Calculated properties

C10H10F2O6 [P-1] by r²SCAN+rVV10 -> energy spacing of the two uppermost valence bands 0.06 eV